First-principles data

AlCu2Ni (F-43m, No. 216), at 6 gigapascals / WC / lowest optical phonon at the zone centre (negative if imaginary) 185.2 cm⁻¹
lanthanum hexaboride (Pm-3m, No. 221), at the lattice parameters of CaB6 / MACE-MPA-0 (machine-learned potential) / lowest optical phonon at the zone centre (negative if imaginary) 178.9 cm⁻¹
Al2Mg3N4 (C2/c, No. 15), (010)-plane biaxial strain: -2.25%, cell clamped out of plane / PBEsol / lowest optical phonon at the zone centre (negative if imaginary) 179.7 cm⁻¹ / mean electronic relative permittivity 4.816 / long-wavelength refractive index (mean over directions) 2.195
Al6C3O2 (R-3m, No. 166) / MACE-MPA-0 (machine-learned potential) / lowest optical phonon at the zone centre (negative if imaginary) 85.82 cm⁻¹
SnGeSe4, sheet, +1.2% biaxial strain in its plane / PET-OMAD-S (machine-learned potential) / lowest optical phonon at the zone centre (negative if imaginary) 62.55 cm⁻¹
K2PdCl4 (P4/mmm) / rev-vdW-DF2 / lowest optical phonon at the zone centre (negative if imaginary) 85.47 cm⁻¹
WC-type niobium nitride, -1.6% biaxial strain parallel to (10-10) / PBE / lowest optical phonon at the zone centre (negative if imaginary) 526.1 cm⁻¹
rock salt tin selenide, uniaxial strain ε = +0.75% along [001] / PBEsol / lowest optical phonon at the zone centre (negative if imaginary) 23.46 cm⁻¹
Cd4BeSe2Te3 (Imm2) / PET-OMAD-S (machine-learned potential) / lowest optical phonon at the zone centre (negative if imaginary) 29.51 cm⁻¹
quaternary Heusler CoFeRuSi / PBEsol / lowest optical phonon at the zone centre (negative if imaginary) 235.7 cm⁻¹
MoW2Si6 (C222, No. 21) / PET-OMAD-S+D3(BJ) (machine-learned potential) / lowest optical phonon at the zone centre (negative if imaginary) 151.4 cm⁻¹
Si (Ia-3), +2% biaxial strain in the (001) plane / EDIP (force field) / lowest optical phonon at the zone centre (negative if imaginary) 61.09 cm⁻¹
Pd2CoFe (Cmmm, No. 65) / EAM (force field) / lowest optical phonon at the zone centre (negative if imaginary) 55.17 cm⁻¹
NaTl-type ZnLi (Fd-3m, No. 227) / PBEsol / lowest optical phonon at the zone centre (negative if imaginary) 150.6 cm⁻¹
L10 FeNi, -3% biaxial strain parallel to (001) / PET-OMat-S (machine-learned potential) / lowest optical phonon at the zone centre (negative if imaginary) 215.3 cm⁻¹
InBNP (P3m1, No. 156) / PBE / lowest optical phonon at the zone centre (negative if imaginary) 129.5 cm⁻¹
rhombohedral scandium fluoride (R-3c, No. 167) / PBEsol / lowest optical phonon at the zone centre (negative if imaginary) 24.14 cm⁻¹ / mean electronic relative permittivity 2.259 / long-wavelength refractive index (mean over directions) 1.503 / birefringence (extraordinary less ordinary index) 0.001 [observed: ScF3 (Pm-3m): refractive index = 1.401 (at 589 nm)]
CuNaI2 (P4/mmm, No. 123) / PBE / lowest optical phonon at the zone centre (negative if imaginary) -77.72 cm⁻¹
Hg2ZnCdTe4 (P-42m, No. 111), uniaxial strain ε = +3% along [001] / CHGNet 0.3.0 (machine-learned potential) / lowest optical phonon at the zone centre (negative if imaginary) -26.72 cm⁻¹
strontium titanate (P4mm, No. 99) / AM05 (remark: doubtful) / lowest optical phonon at the zone centre (negative if imaginary) -58.30 cm⁻¹
LuTlTe2 (I4/mcm) / r²SCAN / lowest optical phonon at the zone centre (negative if imaginary) 14.70 cm⁻¹
ZnPtSr (Ima2, No. 46) / SevenNet-l3i5 (machine-learned potential) / lowest optical phonon at the zone centre (negative if imaginary) 59.16 cm⁻¹
PbZr3O4F6 (Fm-3m), at 16 GPa / r²SCAN / lowest optical phonon at the zone centre (negative if imaginary) 75.38 cm⁻¹
HfSSe (P2_1/m, No. 11), uniaxial strain ε = +1.6% along [001] / LDA / lowest optical phonon at the zone centre (negative if imaginary) 56.75 cm⁻¹